Calculated properties

compound, space group, functional, total energy with respect to the NaCl-type structure [meV per atom]
rhombohedral MgO, R-3m, MACE-MPA-0 (machine-learned potential), 58.83